Computed values

[DFT (LDA)] Y2ScInN4 in I-4m2, (100) surface, 4.8 Å film (remark: doubtful: it includes the strain energy of another functional's geometry): E_surf = 1.11 J/m²
[RPBE+D3] ordered Si1.5Ge0.5C in Imm2, (100)-oriented surface, t_film = 9.6 Å (remark: doubtful: it includes the strain energy of another functional's geometry): E_surf = 1.44 J/m²
[DFT-r2SCAN] CoRhV2Ge2 in Pmn21, (100)-oriented surface, t_film = 7.4 Å: E_surf = 2.04 J/m²
[DFT-r2SCAN] Th2SiGe in Pmc21, (010) surface, 11.7 Å film: E_surf = 1.52 J/m²
[r2SCAN+D3(BJ)] Ga in Cmce, (010)-oriented surface, t_film = 11.5 Å (remark: doubtful: it includes the strain energy of another functional's geometry): E_surf = 1.29 J/m² [experiment: Ga (Cmce): mean surface energy = 0.767 J/m² (283 to 293 K)]
[EAM (force field)] ordered W0.75Mo0.25 in Immm, (010)-oriented surface, t_film = 6.7 Å: E_surf = 2.46 J/m²
[MS2] ZnK4PAs in R3m, (11-20)-oriented surface, t_film = 11.3 Å (remark: doubtful: it includes the strain energy of another functional's geometry): E_surf = 0.32 J/m²
[PET-OMat-S (machine-learned potential)] TiLaGe2 in Cmcm, (001)-oriented surface, t_film = 10.4 Å: E_surf = 1.16 J/m²
[PET-OMat-S (machine-learned potential)] Ti3MoCN in Imm2, (010) surface, 4.2 Å film: E_surf = 1.82 J/m²
[PET-MAD-S 1.6 (machine-learned potential)] Pt3Ge in C2/m, (010)-oriented surface, t_film = 7.8 Å: E_surf = 1.81 J/m²
[DFT-PBE] ZnTi2Si in Pmmm, (110)-oriented surface, t_film = 8.9 Å (remark: doubtful: it includes the strain energy of another functional's geometry): E_surf = 1.55 J/m²
[DFT (LDA)] PbGeSSe in Pmn21, (110)-oriented surface, t_film = 7.6 Å (remark: doubtful: it includes the strain energy of another functional's geometry): E_surf = 0.46 J/m²
[DFT-r2SCAN] Co2Al3 in C2/m, (100) surface, 3.7 Å film (remark: doubtful: it includes the strain energy of another functional's geometry): E_surf = 1.45 J/m²
[PBE+D3(BJ)] sphalerite-type CdSe, (110)-oriented surface, t_film = 13.2 Å (remark: doubtful: it includes the strain energy of another functional's geometry): E_surf = 0.44 J/m²
[DFT-PBE] B2NP in R3m, (11-20)-oriented surface, t_film = 8.7 Å: E_surf = 0.38 J/m²
[PET-MAD-S 1.6 (machine-learned potential)] CaCdAsCl in P-6m2, (11-20)-oriented surface, t_film = 9.3 Å: E_surf = 0.25 J/m²